DFT results

Rb<sub>2</sub>O (#62) by PBEsol -> Debye temperature from elastic constants 169.8 K
Nb2Ge (I4/mmm) by PBEsol -> Debye temperature from elastic constants 422.1 K